Calculated properties

- Au3IrI6 (P312), gap: HSE06, wavelength: 589, thickness: 500: an independent-particle absorption spectrum with spin-orbit coupling (PBE, with HSE06's shift) optical absorption coefficient at 589 nm including spin-orbit coupling 0.00 per μm